First-principles data

| Compound | Symmetry | Case | Functional | Result |
|---|---|---|---|---|
| cubic lithium hexahydridoplatinate(IV) | Fm-3m | ε_biax = +3.6% in the (001) plane | optB88-vdW | total energy per atom referenced to zero strain 4.542 meV per atom; half-trace of the in-plane stress tensor (compression negative) 2.298 GPa |
| rhombohedral diindium trioxide | - | (11-20) plane strained biaxially by +1.5%, remaining dimensions unchanged | DFT (PBEsol) | total energy per atom referenced to zero strain 6.187 meV per atom; half-trace of the in-plane stress tensor (compression negative) 5.011 GPa |
| hexagonal TiSiC2 | P63mc | (10-10) plane strained biaxially by -4.5%, remaining dimensions unchanged | r2SCAN meta-GGA | total energy per atom referenced to zero strain 70.65 meV per atom; half-trace of the in-plane stress tensor (compression negative) -23.15 GPa |
| tetragonal Lu2PdAg | P4/mmm | +1.5% strain along the [110] axis, no transverse cell relaxation | r2SCAN meta-GGA | total energy per atom referenced to zero strain 2.128 meV per atom; axial stress under uniaxial loading (tensile positive) 2.132 GPa |
| Rh3Ag2Sb | P-3m1 | -1.2% biaxial strain in the (0001) plane | PET-OMAD-S (machine-learned potential) | total energy per atom referenced to zero strain 5.007 meV per atom; half-trace of the in-plane stress tensor (compression negative) -4.373 GPa |
| half-Heusler ScPdSb | F-43m | (001) plane strained biaxially by +1.5%, remaining dimensions unchanged | DFT (PBEsol) | total energy per atom referenced to zero strain 6.708 meV per atom; half-trace of the in-plane stress tensor (compression negative) 3.459 GPa |
| tetragonal OsGa3 | P42/mnm | ε_biax = -2.4% in the (001) plane | PET-OMat-S (machine-learned potential) | total energy per atom referenced to zero strain 13.42 meV per atom; half-trace of the in-plane stress tensor (compression negative) -4.981 GPa |
| tetragonal CdZnSi2As4 | I-4 | ε_biax = +2% in the (100) plane | DFT (PBEsol) | total energy per atom referenced to zero strain 5.664 meV per atom; half-trace of the in-plane stress tensor (compression negative) 1.978 GPa |